[r2SCAN+rVV10] H/Si(001)-(2×1) surface subjected to −3.0% in-plane biaxial strain, neutral Sb atom on Si's site, cell area 2.22 nm² (remark: a state is metallic, and so sensitive to the k-mesh): Hirshfeld charge of the Sb atom (in the sixth atomic layer) = 0.15 e, Hirshfeld charge of the Sb atom (in the ninth atomic layer) = 0.15 e